RPBE + transition-state theory with r2SCAN vibrations predicts that Al8Mo3 (space group C2/m) (0.2 at.% excess Al, cell with β = 101°) (remark: the same calculation in r2SCAN missed its lab check on diffusion in compounds; a lower path may exist) has an activation energy for net-transport (not tracer) diffusion of Mo along the a axis at 300 °C of 4.29 eV, a lg D of Mo parallel to a at 100 °C, mass-transport diffusivity rather than tracer diffusivity, D in cm² s⁻¹ of -60.0, a lg D of Mo parallel to a at 300 °C, mass-transport diffusivity rather than tracer diffusivity, D in cm² s⁻¹ of -39.8 and a lg D of Mo parallel to a at 400 °C, mass-transport diffusivity rather than tracer diffusivity, D in cm² s⁻¹ of -34.2.